hydroxylated monoclinic HfO2(001), with 7.6 bridging OH per nm², F atom (in C4HF6; bonded to C, and to Hf of the surface) of reacted hexafluorobutadiene (turned into C4HF6 (with H from the slab, on Hf and O)), coverage 0.95 per nm² | PBEsol ΔSCF on r2SCAN+rVV10 geometries (remark: not checked against measurements; other products may be lower) | core-level F 1s binding-energy shift (relative to F bonded to C in gaseous C4F6, F-C 1.35 Å): -1.74 eV
bare (001) surface of C54-TiSi$_{2}$, F atom (bonded to Ti of the surface; one of 3 alike) of reacted SF4 (split into S (on Si and Ti), 3 × F (on Ti) and F (on Si and Ti)), coverage 0.64 per nm² | r2SCAN ΔSCF on r2SCAN+rVV10 geometries (remark: not checked against measurements; the thin slab distorts; the surface is metastable, as it has a lower form; other products may be lower) | core-level F 1s binding-energy shift (relative to F bonded to S in gaseous SF4, a mean over 4 such atoms, after adding the adsorbate-free surface's work function): -6.48 eV | initial-state part of the F 1s shift (relative to F bonded to S in gaseous SF4, a mean over 4 such atoms, after adding the adsorbate-free surface's work function): -3.08 eV | final-state (screening) part of the F 1s shift (relative to F bonded to S in gaseous SF4, a mean over 4 such atoms, after adding the adsorbate-free surface's work function): -3.40 eV